{"formula": "Ga2AlB2As5", "sg": "R3m", "case": "neutral arsenic vacancy defect (next to 4 B), 30-atom supercell", "xc": "r2SCAN", "cell spin magnetic moment [μ_B]": 1, "largest single-site spin moment (m_max) [μ_B]": 0.339}
{"formula": "(010) InAl2P2As surface", "sg": "Cm", "case": "thickness t = 10.0 Å", "xc": "HSE06", "mean nearest-neighbour (NN) spacing [angstrom]": 2.391, "slab thickness d between the centres of the outermost atoms [angstrom]": 8.519, "shortest interatomic distance d_min [angstrom]": 2.313}
{"formula": "Ag3Al", "sg": "C2/c", "xc": "r2SCAN", "enthalpy of formation [eV/atom]": -0.04}
{"formula": "(101) Ni2AuSn surface", "sg": "I4/mmm", "case": "thickness t = 8.8 Å", "xc": "HSE06", "computed energy gap [eV]": 0.00}
{"formula": "(100) CdZn2O3 surface", "sg": "I-4m2", "case": "thickness t = 8.3 Å", "xc": "PBEsol", "E_vac − E_CBM [eV]": 5.05}
{"formula": "(10-10) Nb4W3Mo2 surface", "sg": "P-3m1", "case": "thickness t = 11.7 Å", "xc": "HSE06", "remark": "doubtful", "electronic DOS in a window of about ±0.2 eV centered on the Fermi energy [states/eV per atom]": 0.608}
{"formula": "Cu4ZnAl3", "sg": "Pmma", "case": "neutral Zn vacancy, 32-atom cell", "xc": "r²SCAN+D3(BJ)-ATM", "electronic DOS in a window of about ±0.4 eV centered on the Fermi energy [states/eV per atom]": 0.195}
{"formula": "K2H2SSe", "sg": "P-1", "xc": "PBEsol+SOC", "reciprocal of the direction-averaged inverse hole effective mass [m₀]": 0.919}
{"formula": "Ni2ZnSnPb3", "sg": "Cm", "xc": "LDA", "electronic DOS in a window of about ±0.4 eV centered on the Fermi energy [states/eV per atom]": 0.448}
{"formula": "MoCo6Al", "sg": "P-6m2", "case": "neutral molybdenum-on-cobalt antisite defect (site 2 of 2), 24-atom simulation cell, with respect to the elemental phases", "xc": "HSE06", "remark": "doubtful: it includes the strain energy of another functional's geometry", "ΔE_f [eV]": 0.88}
{"formula": "Y2Sc3In3N8", "sg": "C2/m", "case": "Lu substituting for Y, 1 in 4", "xc": "r2SCAN", "cell parameter a [angstrom]": 10.35, "b lattice parameter [angstrom]": 4.670, "c-axis lattice parameter [angstrom]": 9.354, "⟨d⟩ from the doped site to its 6 NNs [angstrom]": 2.319, "relative change in mean atomic volume [%]": -0.691}
{"formula": "NbWSi3C5", "sg": "P3m1", "case": "neutral carbon vacancy defect (site 4 of 5), 40-atom simulation cell, with respect to the elemental phases", "xc": "MACE-MPA-0 (machine-learned potential)", "ΔE_f [eV]": 0.11}
{"formula": "CaAu2GaAl", "sg": "P4/nmm", "case": "neutral Au vacancy (4-fold site), 30-atom cell", "xc": "rMS-RPBEl", "electronic DOS in a window of about ±0.4 eV centered on the Fermi energy [states/eV per atom]": 0.424}
{"formula": "YCuTe2", "sg": "P2/m", "case": "antimony replacing tellurium (next to 2 Cu), 1 in every 16 substituted", "xc": "HSE06", "substitutional energy [eV]": 1.77}
{"formula": "Sc2SiTe", "sg": "R-3m", "xc": "r2SCAN", "computed energy gap [eV]": 0.00}
{"formula": "Sn4BiAsP", "sg": "P21/m", "xc": "HSE06", "remark": "doubtful: it includes the strain energy of another functional's geometry", "enthalpy of formation [eV/atom]": 0.08}
{"formula": "TiNi3Si4", "sg": "Pmc21", "case": "neutral silicon vacancy defect (site 4 of 4), 32-atom simulation cell, with respect to the elemental phases", "xc": "HSE06", "remark": "doubtful: it includes the strain energy of another functional's geometry", "ΔE_f [eV]": 1.90}
{"formula": "Ta7GeCo4", "sg": "Immm", "case": "two dopants in close proximity", "xc": "HSE06", "remark": "doubtful: it includes the strain energy of another functional's geometry", "pair binding energy (negative = bound) [eV]": -0.236}
{"formula": "ordered Hf0.5Zr1.5Au", "sg": "P4mm", "xc": "LDA", "electronic DOS in a window of about ±0.2 eV centered on the Fermi energy [states/eV per atom]": 0.504}
{"formula": "(100) In2Te surface", "sg": "C2/m", "case": "thickness t = 12.5 Å", "xc": "HSE06", "computed energy gap [eV]": 0.00}
{"formula": "(11-20) V4C2PS surface", "sg": "P-6m2", "case": "thickness t = 4.6 Å", "xc": "LDA", "E_vac − E_F [eV]": 4.76}
{"formula": "CrPt5", "sg": "Cmmm", "xc": "PET-OMat-S (machine-learned potential)", "G_Hill [GPa]": 78.50, "Young's modulus (Voigt–Reuss–Hill average) [GPa]": 210.5, "ν (Hill average)": 0.341, "isotropic aggregate V_P [km/s]": 4.148, "v_t (polycrystal) [km/s]": 2.040, "Debye temperature (elastic) [K]": 276.1}
{"formula": "RuIr3O8", "sg": "Immm", "case": "neutral oxygen self-interstitial, 24-atom simulation cell, with respect to the elemental phases", "xc": "MACE-MPA-0 (machine-learned potential)", "ΔE_f [eV]": 2.82}
{"formula": "(100) CaCoMnGe2 surface", "sg": "I-4m2", "case": "thickness t = 7.9 Å", "xc": "WC", "electronic DOS in a window of about ±0.2 eV centered on the Fermi energy [states/eV per atom]": 0.582, "spin polarization near E_F [%]": 5.25, "largest single-site spin moment (m_max) [μ_B]": 3.414}